Simulation summary

F loss from SiFCH3* to give SiCH3* and F* on the Si-terminated (10-11) facet of hexagonal-phase MoSi2 by RPBE//rev-vdW-DF2 (remark: not checked against measurements) => ΔE_rxn (species adsorbed separately) -0.15 eV
surface reaction SiF3CH3* → SiF2CH3* + F* on the Si-terminated PtSi(011) surface (axes b < a < c) by optB88-vdW//rev-vdW-DF2 (remark: not checked against measurements) => ΔE_rxn (species adsorbed separately) -0.90 eV